With r²SCAN+rVV10, we obtain for the etch reaction AlF3(s) + 2 HNMe2(g) → AlF(NMe2)2(g) + 2 HF(g) of AlF₃ (bulk) in R-3c an overall reaction energy per atom removed of 5.44 eV.

Calculations on the etch reaction 1/2 Al2O3(s) + 3 Hacnac(g) → Al(acnac)3(g) + 1.5 H2O(g) (acnac = 4-iminopent-2-en-2-olate) of Al₂O₃ (bulk) in R-3c with ωB97M-V//r²SCAN+rVV10 (remark: only r2SCAN+rVV10 has a lab check's verdict) yield an overall reaction energy per atom removed of 0.47 eV.

With ωB97M-V//r²SCAN+rVV10, we obtain for the reaction Hf* + 4 F* + 2 Hacac(g) → HfF2(acac)2(g) + 2 HF(g) at the added Hf atom (originally bonded to 6 F) on HfF₄(100) + 1 HfF₄ unit (1.52 nm² supercell) (remark: r2SCAN+rVV10 missed its lab check on which materials etch) an overall reaction energy per atom removed of 1.41 eV.